First-principles data

rev-vdW-DF2 run on CH3CHCH* → CH3CCH* + H* on the Si-terminated NbSi2(10-12) surface (remark: not checked against measurements) finished: reaction energy with each species adsorbed separately = -0.11 eV
RPBE//rev-vdW-DF2 run on the reaction CCC* → C2* + C* on Si-terminated PtSi(011) (axes b < a < c) (remark: the surface itself rearranges; the barrier may be too low, as DFT didn't follow the whole path) finished: barrier height from the adsorbed reactant to the transition state = 2.62 eV
CCSD(T)//ωB97X-D3(BJ) run on ionizing collision of an electron with a free SnOCl molecule producing SnO + Cl⁺ + 2e (remark: not checked against measurements) finished: E_th (thermochemical, 0 K) = 14.57 eV
harmonic transition-state theory on RPBE//rev-vdW-DF2 run on *CH3C(CH3)OH → *CH3C(CH3)O + *H over Co(0001) finished: log10(k_f/s⁻¹) at 200 °C = 6.9, log10(k_f/s⁻¹) at 300 °C = 8.0, log10(k_f/s⁻¹) at 400 °C = 8.8, common logarithm of the rate constant of the back reaction in s⁻¹ per site, at 300 °C and unit coverages = 1.0
CCSD(T)//ωB97X-D3(BJ) run on ionizing collision of an electron with a free PbOF molecule producing PbO + F⁺ + 2e (remark: not checked against measurements) finished: E_th (thermochemical, 0 K) = 19.91 eV
B3LYP-D4/C-PCM run on the transition state in the aqueous cleavage of the Ga-O bond of GaF2(H2O)-OGa(OH)2(H2O) (a cluster model of Ga2O3) by acid hydrolysis with H3O⁺, 3 further explicit waters, etchant at 1 mol/L, hydrolysis; at this point: Ga-O breaks finished: Ga(central)–O(leaving) bond length = 3.011 angstrom, magnitude of the unstable-mode frequency = 77 cm⁻¹
r2SCAN+rVV10 run on OH-terminated amorphous SiO2 (4.1 OH nm⁻²), reaction [C6H4N3]* + Hf(NMe2)4 → NMe2* + [C6H4N3]Hf(NMe2)3 (Hf(NMe2)4 = tetrakis(dimethylamido)hafnium) at a full inhibitor layer of benzotriazole (bound by benzotriazole + OH* → C6H4N3* + H2O; 2.1 per nm²), less one molecule per cell,, lateral cell area: 1.45 nm² (remark: not checked against measurements; one patch of a glass that a learned potential made; the reference layer relaxed to a lower form; the slab has a lower form) finished: reaction energy before product desorption, relative to the separated reactants = -1.78 eV, ΔE, separated reactants → separated products = -0.34 eV
DD-PBE0 on HSE06 geometries run on hafnon (hafnium silicate), P_Si defect, charge -2, spin 1/2, about C1 symmetry, nucleus: O with 1 P at 1.80 Å and 2 Hf at 2.03 to 2.08 Å, 1.8 Å from the atom with the most spin (remark: this charge is never the stable one) finished: isotropic ¹⁷O hyperfine constant A_iso = -121 MHz, A_dip(¹⁷O) (A∥ = A_iso + 2A_dip) = -19.2 MHz, Voronoi spin population of the atom = 0.127 electrons
rev-vdW-DF2 run on the reaction C2H2* → 2 CH* on Si-terminated C54-TiSi2(111) finished: breaking C–C bond length in the transition state = 2.08 angstrom, imaginary frequency of the transition state (magnitude, rigid slab) = 325 cm⁻¹, total net Bader charge of the adsorbed species in the TS geometry = -2.72 e, ΔZPE‡ (forward) = -0.10 eV
HSE06//r2SCAN+rVV10 run on (2×1)-reconstructed Si(100) with one H on every dimer atom after H→F exchange of 3.4 per nm², lateral cell area of 1.18 nm² (remark: r2SCAN+rVV10 missed its lab check on level shifts) finished: vacuum level offset between the modified and unmodified surfaces (modified minus unmodified), referenced to the bulk-like region of the slab = 0.83 eV
one-shot HSE06 on r2SCAN+rVV10 orbitals and geometries run on isolated slab with 8 metal-atom layers built from bulk P21/c HfO2 in the (-101) orientation, HF coverage of 3 per 35 Å² on each side (remark: not checked against measurements; sensitive to the arrangement of H; the k-mesh can miss a band edge) finished: ionization energy averaged over both surfaces = 8.79 eV, mean of the top- and bottom-surface EAs = 2.91 eV, theoretical energy band gap (counting any surface states) = 5.9 eV
RPBE on rescaled rev-vdW-DF2 geometries run on one oxygen atom incorporated on the aluminum sublattice of RhAl at 2.2 Å below the Al/Rh-terminated (110) face, off-site relaxation of O (remark: the same calculation in rev-vdW-DF2 missed its lab check on pure metals; metastable, as the impurity lies over 1 eV lower away from the site) finished: E_sub (O from H2O(g) − H2(g), Al to Al(s)) = 5.83 eV, E_seg (vs. equivalent site 4.3 Å deep, negative when this site is preferred) = 0.32 eV
HSE06 on r2SCAN geometries run on amorphous indium gallium zinc oxide with an atomic ratio of In:Ga:Zn = 1:3:6, Ga atom (neighbours O at 1.86, 1.87 and 1.93 Å; nearest metal Zn at 3.03 Å; 1.75 Å from the defect) with the most spin in its sphere at an O vacancy (charge +1; the missing O was bonded to 2 Ga and 1 Zn; nearest metals Ga at 1.7 Å, Zn at 2.6 Å, Zn at 3.1 Å, Ga at 3.2 Å and Zn at 3.5 Å) (remark: a learned potential made the glass; this form is never the stable one in HSE06) finished: s contribution to the local spin moment in the PAW sphere = 0.176 electrons, p spin population ρ_p inside the atom's PAW sphere = 0.128 electrons, on-site d spin population (PAW sphere) = 0.002 electrons
ωB97M-V/SMD//B3LYP-D4 run on the aqueous cleavage of the Si-O bond of SiF3-OSiH3 (a cluster model of SiO2) by water (helped by ethylenediamine), 3 further explicit waters, etchant at 1 mol/L, associative path (remark: this method missed its lab check; another path, with a much lower barrier, may be taken instead) finished: gas-phase electronic contribution to ΔG‡ at 25 °C = 66.9 kJ/mol, implicit solvation term in ΔG‡ (25 °C) = -31.6 kJ/mol, zero-point energy contribution to the Gibbs free energy of activation at 25 °C = -1.5 kJ/mol, thermal enthalpy contribution to the Gibbs free energy of activation at 25 °C = -2.9 kJ/mol, −TΔS contribution to ΔG‡ at 25 °C = 8.2 kJ/mol
DFT-HSE06 run on wurtzite AlN with 25% Zn and 25% Zr on the cation sublattice, stress-free, Al24Zn12Zr12N48 SQS supercell, one configuration finished: static k value perpendicular to the c-axis at fixed strain = 10.87, static relative permittivity ε_r along c at constant strain = 18.16
B2GP-PLYP-D3(BJ)//ωB97X-D3(BJ) run on gas-phase dissociative ionization e⁻ + PH2(tBu) → PH2⁺ + tBu + 2 e⁻ (remark: not checked against measurements) finished: E_th (thermochemical, 0 K) = 12.50 eV